Relaxed structures from a DFT study of InMe3 adsorbed on bare β-Si3N4(10-10)

They can include metastable forms and reference structures, such as a clean host or a free molecule. Learned potentials proposed many of the starting structures, and made any amorphous part.

A slab (C3H21InN48Si36), relaxed in r2SCAN+rVV10 with the first 48 atoms held:
109
Lattice="11.5584 0 0 -1.5723 11.451 0 0 0 27" pbc="T T F"
H 10.957 0.417 5
H 8.768 2.325 5
H 6.58 4.234 5
H 4.391 6.143 5
H 2.203 8.051 5
H 0.014 9.96 5
H 4.838 0.961 6.159
H 2.649 2.869 6.159
H 0.461 4.778 6.159
H 9.831 6.686 6.159
H 7.642 8.595 6.159
H 5.454 10.504 6.159
Si 10.872 0.317 6.477
Si 8.683 2.225 6.477
Si 6.495 4.134 6.477
Si 4.306 6.042 6.477
Si 2.118 7.951 6.477
Si -0.071 9.859 6.477
N 5.232 0.477 6.955
N 9.247 0.663 6.975
N 3.044 2.386 6.955
N 7.058 2.571 6.975
N 0.855 4.294 6.955
N 4.87 4.48 6.975
N 10.225 6.203 6.955
N 2.681 6.388 6.975
N 8.037 8.111 6.955
N 0.493 8.297 6.975
N 5.848 10.02 6.955
N 9.863 10.205 6.975
N 0.355 1.511 7.179
N 9.725 3.42 7.179
N 7.536 5.328 7.179
N 5.348 7.237 7.179
N 3.159 9.145 7.179
N 0.971 11.054 7.179
Si 1.998 1.187 7.629
Si -0.191 3.095 7.629
Si 9.18 5.003 7.629
Si 6.991 6.912 7.629
Si 4.803 8.82 7.629
Si 2.614 10.729 7.629
Si 6.138 1.516 7.997
Si 3.95 3.425 7.997
Si 1.761 5.333 7.997
Si -0.427 7.242 7.997
Si 8.943 9.15 7.997
Si 6.754 11.059 7.997
N 7.249 0.6 8.915
N 5.089 2.522 8.919
N 2.884 4.43 8.921
N 0.698 6.323 8.913
N 10.068 8.253 8.926
N 7.892 10.149 8.926
N 2.163 1.349 9.33
N 9.292 5.132 9.372
N 7.141 7.056 9.357
N 4.94 8.928 9.371
N -0.246 3.029 9.456
N 2.579 10.647 9.456
Si 8.316 6.22 10.32
Si 6.148 8.109 10.318
Si 3.297 0.555 10.39
Si 1.217 2.367 10.388
Si 10.54 4.398 10.4
Si 4.041 10.068 10.398
Si 10.217 8.378 10.641
Si 8.005 10.304 10.642
Si 7.362 0.707 10.668
Si 5.125 2.607 10.684
Si 2.979 4.473 10.688
Si 0.795 6.435 10.666
Si 10.251 1.761 10.827
Si 1.461 9.428 10.827
N 9.113 0.52 10.919
N 0.373 8.142 10.921
N 6.862 2.359 11.051
N 4.678 4.257 11.065
N 2.501 6.16 11.05
Si 7.928 3.583 11.236
Si 3.581 7.372 11.234
N 9.627 9.931 11.239
N 0.201 1.229 11.281
N 9.542 3.228 11.327
N 9.2 7.228 11.342
N 3.011 8.923 11.323
N 7.018 9.127 11.341
N 0.731 10.849 11.284
N 4.228 1.44 11.365
N 1.961 3.411 11.368
N 7.355 5.141 11.366
N -0.211 5.388 11.385
N 5.203 7.016 11.364
N 4.906 11.005 11.386
Si 5.676 5.388 11.835
Si -0.851 11.158 11.886
In 8.181 8.262 12.852
C 5.579 5.274 13.682
C -0.887 11.114 13.734
H 5.883 4.278 14.017
H 4.547 5.417 14.017
H 1.359 0.431 14.121
H -0.551 10.147 14.12
H 9.67 11.318 14.122
H 6.206 6.01 14.193
C 8.198 8.281 14.971
H 8.528 7.31 15.334
H 7.198 8.503 15.336
H 8.889 9.05 15.309

A slab (C3H21InN48Si36), relaxed in r2SCAN+rVV10 with the first 48 atoms held:
109
Lattice="11.5584 0 0 -1.5723 11.451 0 0 0 27" pbc="T T F"
H 10.957 0.417 5
H 8.768 2.325 5
H 6.58 4.234 5
H 4.391 6.143 5
H 2.203 8.051 5
H 0.014 9.96 5
H 4.838 0.961 6.159
H 2.649 2.869 6.159
H 0.461 4.778 6.159
H 9.831 6.686 6.159
H 7.642 8.595 6.159
H 5.454 10.504 6.159
Si 10.872 0.317 6.477
Si 8.683 2.225 6.477
Si 6.495 4.134 6.477
Si 4.306 6.042 6.477
Si 2.118 7.951 6.477
Si -0.071 9.859 6.477
N 5.232 0.477 6.955
N 9.247 0.663 6.975
N 3.044 2.386 6.955
N 7.058 2.571 6.975
N 0.855 4.294 6.955
N 4.87 4.48 6.975
N 10.225 6.203 6.955
N 2.681 6.388 6.975
N 8.037 8.111 6.955
N 0.493 8.297 6.975
N 5.848 10.02 6.955
N 9.863 10.205 6.975
N 0.355 1.511 7.179
N 9.725 3.42 7.179
N 7.536 5.328 7.179
N 5.348 7.237 7.179
N 3.159 9.145 7.179
N 0.971 11.054 7.179
Si 1.998 1.187 7.629
Si -0.191 3.095 7.629
Si 9.18 5.003 7.629
Si 6.991 6.912 7.629
Si 4.803 8.82 7.629
Si 2.614 10.729 7.629
Si 6.138 1.516 7.997
Si 3.95 3.425 7.997
Si 1.761 5.333 7.997
Si -0.427 7.242 7.997
Si 8.943 9.15 7.997
Si 6.754 11.059 7.997
N 7.263 0.619 8.926
N 5.087 2.515 8.926
N 2.872 4.417 8.915
N 0.712 6.338 8.919
N 10.066 8.247 8.921
N 7.88 10.14 8.913
N 9.344 5.165 9.33
N 2.136 1.294 9.371
N 4.915 8.948 9.372
N 2.764 10.873 9.357
N -0.226 3.013 9.456
N 6.935 6.846 9.456
Si 3.343 0.475 10.318
Si 3.939 10.037 10.32
Si 1.236 2.433 10.398
Si 10.478 4.371 10.39
Si 8.398 6.184 10.388
Si 6.163 8.215 10.399
Si 7.412 0.744 10.641
Si 5.2 2.67 10.642
Si 2.985 4.523 10.667
Si 0.748 6.424 10.684
Si 10.161 8.29 10.688
Si 7.977 10.252 10.665
Si 10.214 1.794 10.827
Si 5.874 5.577 10.827
N 9.127 0.508 10.921
N 4.735 4.336 10.92
N 2.485 6.176 11.051
N 0.301 8.074 11.065
N 9.682 9.977 11.051
N 6.822 2.297 11.239
Si 3.551 7.4 11.237
Si -0.796 11.189 11.234
N 0.207 1.289 11.323
N 4.213 1.493 11.341
N 9.485 3.215 11.285
N 7.382 5.046 11.281
N 5.165 7.044 11.327
N 4.823 11.045 11.342
N 2.101 3.371 11.386
N -0.149 5.257 11.365
N 9.142 7.228 11.368
N 2.978 8.958 11.366
N 6.971 9.205 11.384
N 0.826 10.832 11.363
Si 1.298 9.205 11.835
Si 7.903 3.523 11.886
In 5.377 0.627 12.852
C 7.868 3.477 13.734
C 1.2 9.093 13.682
H 1.499 8.096 14.018
H 0.169 9.242 14.015
H 8.219 2.514 14.117
H 6.864 3.665 14.125
H 8.531 4.253 14.122
H 1.83 9.826 14.193
C 5.384 0.647 14.971
H 4.43 1.027 15.328
H 6.189 1.292 15.315
H 3.978 11.087 15.336

A slab (C3H21InN48Si36), relaxed in r2SCAN+rVV10 with the first 48 atoms held:
109
Lattice="11.5584 0 0 -1.5723 11.451 0 0 0 27" pbc="T T F"
H 10.957 0.417 5
H 8.768 2.325 5
H 6.58 4.234 5
H 4.391 6.143 5
H 2.203 8.051 5
H 0.014 9.96 5
H 4.838 0.961 6.159
H 2.649 2.869 6.159
H 0.461 4.778 6.159
H 9.831 6.686 6.159
H 7.642 8.595 6.159
H 5.454 10.504 6.159
Si 10.872 0.317 6.477
Si 8.683 2.225 6.477
Si 6.495 4.134 6.477
Si 4.306 6.042 6.477
Si 2.118 7.951 6.477
Si -0.071 9.859 6.477
N 5.232 0.477 6.955
N 9.247 0.663 6.975
N 3.044 2.386 6.955
N 7.058 2.571 6.975
N 0.855 4.294 6.955
N 4.87 4.48 6.975
N 10.225 6.203 6.955
N 2.681 6.388 6.975
N 8.037 8.111 6.955
N 0.493 8.297 6.975
N 5.848 10.02 6.955
N 9.863 10.205 6.975
N 0.355 1.511 7.179
N 9.725 3.42 7.179
N 7.536 5.328 7.179
N 5.348 7.237 7.179
N 3.159 9.145 7.179
N 0.971 11.054 7.179
Si 1.998 1.187 7.629
Si -0.191 3.095 7.629
Si 9.18 5.003 7.629
Si 6.991 6.912 7.629
Si 4.803 8.82 7.629
Si 2.614 10.729 7.629
Si 6.138 1.516 7.997
Si 3.95 3.425 7.997
Si 1.761 5.333 7.997
Si -0.427 7.242 7.997
Si 8.943 9.15 7.997
Si 6.754 11.059 7.997
N 7.289 0.631 8.927
N 5.078 2.528 8.924
N 2.891 4.421 8.927
N 0.698 6.335 8.93
N 10.048 8.205 8.926
N 7.854 10.132 8.927
N 2.78 10.872 9.338
N -0.082 3.205 9.364
N 9.272 5.093 9.386
N 7.115 7.029 9.366
N 4.906 8.908 9.376
N 1.943 1.099 9.458
Si 10.586 4.367 10.345
Si 8.388 6.288 10.318
Si 6.178 8.181 10.312
Si 3.407 0.434 10.402
Si 1.152 2.463 10.386
Si 3.942 10.062 10.359
Si 7.306 0.647 10.683
Si 5.119 2.562 10.681
Si 2.936 4.489 10.687
Si 0.75 6.441 10.704
Si 10.227 8.367 10.659
Si 8.003 10.247 10.653
Si -0.683 11.287 10.831
N 9.732 10.051 10.9
N 6.855 2.342 11.041
N 2.486 6.157 11.048
N 9.036 0.419 11.07
Si 7.937 3.563 11.13
N 4.668 4.244 11.06
Si 3.536 7.41 11.136
N 0.308 8.082 11.09
Si 5.733 5.463 11.225
N 0.161 1.295 11.325
Si 10.115 1.631 11.254
N 9.548 3.195 11.316
N 7.369 5.128 11.298
N 5.173 7.027 11.283
N 2.949 8.927 11.302
N 0.821 10.781 11.314
N 4.181 1.462 11.381
N 2.002 3.382 11.394
N -0.215 5.326 11.392
N 9.165 7.29 11.379
N 7.063 9.088 11.382
N 4.828 10.964 11.381
Si 1.317 9.229 11.873
In 8.038 8.089 13.112
H 9.815 10.165 13.64
H 5.946 6.323 13.749
C 1.315 9.097 13.71
H 1.632 8.1 14.027
H 0.321 9.274 14.122
H 2.002 9.832 14.136
H 7.526 5.608 14.154
C 6.94 6.528 14.155
C 9.028 9.672 14.209
H 8.269 10.417 14.46
H 9.451 9.298 15.142
H 6.796 6.838 15.191

A slab (C3H21InN48Si36), relaxed in r2SCAN+rVV10 with the first 48 atoms held:
109
Lattice="11.5584 0 0 -1.5723 11.451 0 0 0 27" pbc="T T F"
H 10.957 0.417 5
H 8.768 2.325 5
H 6.58 4.234 5
H 4.391 6.143 5
H 2.203 8.051 5
H 0.014 9.96 5
H 4.838 0.961 6.159
H 2.649 2.869 6.159
H 0.461 4.778 6.159
H 9.831 6.686 6.159
H 7.642 8.595 6.159
H 5.454 10.504 6.159
Si 10.872 0.317 6.477
Si 8.683 2.225 6.477
Si 6.495 4.134 6.477
Si 4.306 6.042 6.477
Si 2.118 7.951 6.477
Si -0.071 9.859 6.477
N 5.232 0.477 6.955
N 9.247 0.663 6.975
N 3.044 2.386 6.955
N 7.058 2.571 6.975
N 0.855 4.294 6.955
N 4.87 4.48 6.975
N 10.225 6.203 6.955
N 2.681 6.388 6.975
N 8.037 8.111 6.955
N 0.493 8.297 6.975
N 5.848 10.02 6.955
N 9.863 10.205 6.975
N 0.355 1.511 7.179
N 9.725 3.42 7.179
N 7.536 5.328 7.179
N 5.348 7.237 7.179
N 3.159 9.145 7.179
N 0.971 11.054 7.179
Si 1.998 1.187 7.629
Si -0.191 3.095 7.629
Si 9.18 5.003 7.629
Si 6.991 6.912 7.629
Si 4.803 8.82 7.629
Si 2.614 10.729 7.629
Si 6.138 1.516 7.997
Si 3.95 3.425 7.997
Si 1.761 5.333 7.997
Si -0.427 7.242 7.997
Si 8.943 9.15 7.997
Si 6.754 11.059 7.997
N 7.287 0.618 8.904
N 5.068 2.513 8.915
N 2.874 4.404 8.918
N 0.678 6.321 8.908
N 10.071 8.237 8.918
N 7.877 10.153 8.923
N 2.788 10.921 9.343
N 2.108 1.28 9.387
N -0.034 3.229 9.365
N 7.128 7.051 9.357
N 9.138 4.926 9.474
N 4.767 8.77 9.459
Si 3.39 0.496 10.344
Si 1.214 2.47 10.321
Si 10.646 4.366 10.401
Si 8.35 6.333 10.394
Si 6.22 8.165 10.385
Si 3.933 10.133 10.411
Si 5.215 2.628 10.634
Si 2.99 4.588 10.638
Si 7.36 0.725 10.651
Si 0.814 6.497 10.666
Si 10.215 8.325 10.684
Si 7.968 10.224 10.681
Si 8.068 3.712 10.811
Si 3.652 7.551 10.848
N 6.955 2.45 10.89
N 2.571 6.266 10.897
N 9.075 0.453 11.039
N 4.692 4.274 11.005
N 0.347 8.125 11.041
N 9.698 10.009 11.019
Si -0.755 11.211 11.146
N 0.214 1.324 11.314
Si 10.142 1.665 11.256
N 9.607 3.223 11.341
N 7.365 5.155 11.346
Si 5.748 5.482 11.33
N 5.197 7.031 11.336
N 2.971 8.989 11.33
N 0.843 10.848 11.337
N 4.196 1.545 11.374
N 2.076 3.415 11.38
N -0.063 5.319 11.375
N 9.244 7.225 11.381
N 6.997 9.15 11.393
N 4.798 11.12 11.364
Si 1.35 9.24 11.866
In 3.103 2.424 13.096
H 5.473 3.681 13.735
C 1.224 9.109 13.699
H 1.536 0.231 13.818
H 4.147 4.876 13.789
H 1.557 8.117 14.015
H 0.195 9.228 14.044
C 4.441 3.856 14.053
C 1.72 1.217 14.243
H 1.85 9.854 14.195
H 0.775 1.758 14.313
H 4.408 3.773 15.139
H 2.109 1.076 15.252

A slab (C3H21InN48Si36), relaxed in r2SCAN+rVV10 with the first 48 atoms held:
109
Lattice="11.5584 0 0 -1.5723 11.451 0 0 0 27" pbc="T T F"
H 10.957 0.417 5
H 8.768 2.325 5
H 6.58 4.234 5
H 4.391 6.143 5
H 2.203 8.051 5
H 0.014 9.96 5
H 4.838 0.961 6.159
H 2.649 2.869 6.159
H 0.461 4.778 6.159
H 9.831 6.686 6.159
H 7.642 8.595 6.159
H 5.454 10.504 6.159
Si 10.872 0.317 6.477
Si 8.683 2.225 6.477
Si 6.495 4.134 6.477
Si 4.306 6.042 6.477
Si 2.118 7.951 6.477
Si -0.071 9.859 6.477
N 5.232 0.477 6.955
N 9.247 0.663 6.975
N 3.044 2.386 6.955
N 7.058 2.571 6.975
N 0.855 4.294 6.955
N 4.87 4.48 6.975
N 10.225 6.203 6.955
N 2.681 6.388 6.975
N 8.037 8.111 6.955
N 0.493 8.297 6.975
N 5.848 10.02 6.955
N 9.863 10.205 6.975
N 0.355 1.511 7.179
N 9.725 3.42 7.179
N 7.536 5.328 7.179
N 5.348 7.237 7.179
N 3.159 9.145 7.179
N 0.971 11.054 7.179
Si 1.998 1.187 7.629
Si -0.191 3.095 7.629
Si 9.18 5.003 7.629
Si 6.991 6.912 7.629
Si 4.803 8.82 7.629
Si 2.614 10.729 7.629
Si 6.138 1.516 7.997
Si 3.95 3.425 7.997
Si 1.761 5.333 7.997
Si -0.427 7.242 7.997
Si 8.943 9.15 7.997
Si 6.754 11.059 7.997
N 7.266 0.602 8.915
N 5.077 2.532 8.906
N 2.897 4.428 8.921
N 0.687 6.326 8.919
N 10.067 8.226 8.906
N 7.861 10.132 8.917
N 2.808 10.903 9.343
N -0.045 3.229 9.356
N 7.128 7.062 9.366
N 4.904 8.918 9.388
N 1.974 1.125 9.459
N 9.13 4.933 9.474
Si 6.205 8.198 10.322
Si 3.952 10.085 10.344
Si 3.44 0.483 10.41
Si 1.177 2.483 10.385
Si 10.632 4.345 10.394
Si 8.37 6.35 10.403
Si 7.368 0.752 10.634
Si 8.04 10.265 10.636
Si 5.19 2.615 10.653
Si 2.961 4.514 10.678
Si 0.771 6.478 10.686
Si 10.228 8.37 10.663
Si 8.067 3.713 10.812
Si -0.659 11.312 10.845
N 6.955 2.451 10.89
N 9.76 10.078 10.895
N 9.071 0.456 11.005
N 4.69 4.277 11.039
N 2.513 6.196 11.018
N 0.347 8.125 11.04
Si 3.566 7.444 11.144
N 0.188 1.32 11.337
Si 10.137 1.655 11.331
N 9.594 3.212 11.344
N 7.375 5.17 11.344
Si 5.758 5.489 11.258
N 5.199 7.057 11.315
N 2.991 8.976 11.339
N 0.859 10.83 11.327
N 4.294 1.477 11.366
N 2.046 3.391 11.39
N -0.17 5.353 11.385
N 9.195 7.326 11.373
N 7.017 9.186 11.38
N 4.877 11.032 11.373
Si 1.326 9.26 11.865
In 5.897 10.067 13.095
H 8.402 1.128 13.748
C 1.219 9.113 13.698
H 3.933 8.228 13.829
H 8.193 11.426 13.775
H 1.478 8.107 14.038
H 0.192 9.306 14.019
C 8.718 0.126 14.052
C 4.89 8.536 14.246
H 1.874 9.832 14.195
H 5.55 7.67 14.307
H 8.654 0.073 15.139
H 4.71 8.9 15.258

A slab (C3H21InN48Si36), relaxed in r2SCAN+rVV10 with the first 48 atoms held:
109
Lattice="11.5584 0 0 -1.5723 11.451 0 0 0 27" pbc="T T F"
H 10.957 0.417 5
H 8.768 2.325 5
H 6.58 4.234 5
H 4.391 6.143 5
H 2.203 8.051 5
H 0.014 9.96 5
H 4.838 0.961 6.159
H 2.649 2.869 6.159
H 0.461 4.778 6.159
H 9.831 6.686 6.159
H 7.642 8.595 6.159
H 5.454 10.504 6.159
Si 10.872 0.317 6.477
Si 8.683 2.225 6.477
Si 6.495 4.134 6.477
Si 4.306 6.042 6.477
Si 2.118 7.951 6.477
Si -0.071 9.859 6.477
N 5.232 0.477 6.955
N 9.247 0.663 6.975
N 3.044 2.386 6.955
N 7.058 2.571 6.975
N 0.855 4.294 6.955
N 4.87 4.48 6.975
N 10.225 6.203 6.955
N 2.681 6.388 6.975
N 8.037 8.111 6.955
N 0.493 8.297 6.975
N 5.848 10.02 6.955
N 9.863 10.205 6.975
N 0.355 1.511 7.179
N 9.725 3.42 7.179
N 7.536 5.328 7.179
N 5.348 7.237 7.179
N 3.159 9.145 7.179
N 0.971 11.054 7.179
Si 1.998 1.187 7.629
Si -0.191 3.095 7.629
Si 9.18 5.003 7.629
Si 6.991 6.912 7.629
Si 4.803 8.82 7.629
Si 2.614 10.729 7.629
Si 6.138 1.516 7.997
Si 3.95 3.425 7.997
Si 1.761 5.333 7.997
Si -0.427 7.242 7.997
Si 8.943 9.15 7.997
Si 6.754 11.059 7.997
N 7.268 0.609 8.93
N 5.066 2.513 8.928
N 2.906 4.436 8.922
N 0.716 6.358 8.927
N 10.056 8.213 8.926
N 7.846 10.122 8.926
N -0.044 3.255 9.338
N 9.28 5.097 9.377
N 7.117 7.03 9.366
N 4.901 8.9 9.387
N 2.734 10.829 9.363
N 1.94 1.101 9.458
Si 8.384 6.26 10.313
Si 6.207 8.191 10.318
Si 4.002 10.107 10.345
Si 3.4 0.504 10.385
Si 1.085 2.461 10.403
Si 10.551 4.299 10.358
Si 7.376 0.664 10.703
Si 5.143 2.563 10.689
Si 2.94 4.468 10.677
Si 0.745 6.37 10.683
Si 10.16 8.368 10.652
Si 7.994 10.315 10.659
Si -0.745 11.343 10.831
N 9.731 10.053 10.899
N 6.86 2.344 11.046
N 2.487 6.155 11.039
N 9.064 0.449 11.089
Si 7.97 3.543 11.136
N 4.67 4.244 11.06
Si 3.563 7.382 11.125
N 0.284 8.051 11.069
Si 5.744 5.455 11.226
N 0.123 1.313 11.318
N 9.554 3.167 11.301
N 7.371 5.112 11.284
N 5.191 7.029 11.299
N 2.978 8.926 11.318
Si 1.35 9.275 11.253
N 0.8 10.818 11.323
N 4.191 1.471 11.396
N 1.996 3.373 11.378
N -0.24 5.303 11.382
N 9.155 7.266 11.382
N 7.087 9.105 11.379
N 4.846 10.993 11.39
Si 10.074 1.594 11.874
In 8.034 8.099 13.112
H 9.849 10.145 13.635
C 9.946 1.57 13.711
H 6.599 5.778 13.766
H 8.916 1.749 14.03
H 10.255 0.607 14.121
H 10.583 2.347 14.138
H 5.643 7.234 14.133
C 6.642 6.798 14.157
C 9.481 9.29 14.2
H 10.329 8.639 14.426
H 9.068 9.644 15.145
H 6.954 6.72 15.199

A slab (C3H21InN48Si36), relaxed in r2SCAN+rVV10 with the first 48 atoms held:
109
Lattice="11.5584 0 0 -1.5723 11.451 0 0 0 27" pbc="T T F"
H 10.957 0.417 5
H 8.768 2.325 5
H 6.58 4.234 5
H 4.391 6.143 5
H 2.203 8.051 5
H 0.014 9.96 5
H 4.838 0.961 6.159
H 2.649 2.869 6.159
H 0.461 4.778 6.159
H 9.831 6.686 6.159
H 7.642 8.595 6.159
H 5.454 10.504 6.159
Si 10.872 0.317 6.477
Si 8.683 2.225 6.477
Si 6.495 4.134 6.477
Si 4.306 6.042 6.477
Si 2.118 7.951 6.477
Si -0.071 9.859 6.477
N 5.232 0.477 6.955
N 9.247 0.663 6.975
N 3.044 2.386 6.955
N 7.058 2.571 6.975
N 0.855 4.294 6.955
N 4.87 4.48 6.975
N 10.225 6.203 6.955
N 2.681 6.388 6.975
N 8.037 8.111 6.955
N 0.493 8.297 6.975
N 5.848 10.02 6.955
N 9.863 10.205 6.975
N 0.355 1.511 7.179
N 9.725 3.42 7.179
N 7.536 5.328 7.179
N 5.348 7.237 7.179
N 3.159 9.145 7.179
N 0.971 11.054 7.179
Si 1.998 1.187 7.629
Si -0.191 3.095 7.629
Si 9.18 5.003 7.629
Si 6.991 6.912 7.629
Si 4.803 8.82 7.629
Si 2.614 10.729 7.629
Si 6.138 1.516 7.997
Si 3.95 3.425 7.997
Si 1.761 5.333 7.997
Si -0.427 7.242 7.997
Si 8.943 9.15 7.997
Si 6.754 11.059 7.997
N 7.277 0.613 8.919
N 5.072 2.521 8.921
N 2.887 4.414 8.913
N 0.698 6.344 8.926
N 10.08 8.241 8.926
N 7.865 10.142 8.915
N 2.779 10.891 9.33
N -0.078 3.223 9.372
N 9.33 5.148 9.357
N 7.129 7.019 9.371
N 1.942 1.121 9.456
N 4.767 8.738 9.456
Si 10.505 4.312 10.32
Si 8.337 6.2 10.318
Si 3.406 0.459 10.388
Si 1.17 2.49 10.4
Si 6.23 8.159 10.398
Si 3.913 10.097 10.39
Si 0.847 6.47 10.641
Si 10.193 8.396 10.642
Si 7.314 0.699 10.685
Si 5.168 2.565 10.688
Si 2.984 4.527 10.665
Si 7.978 10.249 10.667
Si 3.649 7.52 10.827
Si -0.691 11.304 10.826
N 2.562 6.234 10.92
N 9.729 10.063 10.919
N 9.051 0.451 11.051
N 6.866 2.349 11.065
N 4.69 4.252 11.05
Si 10.117 1.675 11.236
Si 5.77 5.464 11.234
N 0.257 8.023 11.24
N 0.173 1.319 11.327
N -0.17 5.32 11.342
N 5.2 7.014 11.324
N 9.207 7.219 11.342
N 2.92 8.941 11.284
N 0.817 10.772 11.28
N 4.149 1.503 11.368
N 9.543 3.233 11.366
N 1.978 3.48 11.385
N 7.392 5.107 11.365
N 7.095 9.097 11.386
N 4.844 10.982 11.365
Si 7.865 3.48 11.835
Si 1.338 9.25 11.886
In 10.371 6.355 12.852
C 7.769 3.364 13.683
C 1.303 9.209 13.734
H 8.065 2.365 14.015
H 6.739 3.514 14.019
H 1.634 8.242 14.123
H 0.303 9.421 14.122
H 1.981 9.975 14.118
H 8.403 4.093 14.194
C 10.387 6.373 14.97
H 10.756 5.417 15.334
H 9.378 6.555 15.334
H -0.513 7.17 15.311
